DFT results

[r2SCAN+rVV10] hydroxylated α-Al2O3(0001) (15.3 bridging OH/nm²), surface O atom (bonded to 2 Al, and to Al of the adsorbate; accepting an H bond from O; level with the adsorbate-free surface's top heavy atom) beside the adsorbed product of the step O-AlEt2* + O3 → O-AlEt(CH2CH2-OOOH)* (earlier: AlEt3 monomer binds at O-H and loses Et as C2H6), θ = 0.73 nm⁻² (remark: the product may have lower forms): O-Al bond length (min) = 1.79 Å, d_max(O–Al) = 1.89 Å, O–Al(ads) bond length = 1.81 Å, d(H···A) of the H-bond accepted from O = 2.25 Å